tetragonal Sc3TaFe8(2 0 1) (space group P-4m2, tetragonal)
functional: r2SCAN meta-GGA
surface energy: 2.37 J/m²

Ti2Ir3Zn (space group C2/m), (001) surface
functional: DFT (PBEsol)
surface energy: 2.57 J/m²

Pb11In6SnTe12I6 (space group P2), (001) surface
functional: r2SCAN+rVV10
surface energy: 0.27 J/m²

monoclinic silver pyrosulfate(1 1 0) (space group C2/c, monoclinic)
functional: r2SCAN+rVV10
surface energy: 0.42 J/m²

monoclinic Y3Pt4Al7(1 0 0) (space group C2/m, monoclinic)
functional: r2SCAN meta-GGA
surface energy: 1.47 J/m²

orthorhombic Zn3In2GaAs3Te3(0 1 0) (space group Pmm2, orthorhombic)
functional: r2SCAN+rVV10
surface energy: 0.43 J/m²

tetragonal Ti4Au6N3(0 0 1) (space group P4/mmm, tetragonal)
functional: r2SCAN meta-GGA
surface energy: 0.63 J/m²

triclinic copper(II) oxide(0 0 1) (space group P-1, triclinic)
functional: r2SCAN+U+rVV10
remark: may be polar
surface energy: 1.35 J/m²

triclinic Cd21Se22S(0 1 1) (space group P-1, triclinic)
functional: r2SCAN meta-GGA
surface energy: 0.25 J/m²

trigonal In2GeTeSe(0001) (space group P3m1, trigonal)
functional: r2SCAN+rVV10
surface energy: 0.13 J/m²

cubic rubidium aluminate(1 1 1) (space group Fd-3m, cubic), another cut
functional: r2SCAN meta-GGA
surface energy: 1.07 J/m²

monoclinic Co2Ge3(1 1 -1) (space group C2/c, monoclinic)
functional: r2SCAN meta-GGA
surface energy: 1.07 J/m²

monoclinic magnesium metavanadate(0 0 1) (space group C2/m, monoclinic)
functional: r2SCAN meta-GGA
surface energy: 0.53 J/m²

hexagonal SrPt3Al2(10-11) (space group P6/mmm, hexagonal)
functional: r2SCAN meta-GGA
surface energy: 1.48 J/m²

Lu3Pd2 (space group I4/mmm), (001) surface
functional: r2SCAN+rVV10
surface energy: 1.21 J/m²

NaNdS2 (space group R-3m), (0001) surface
functional: r2SCAN+rVV10
surface energy: 0.61 J/m²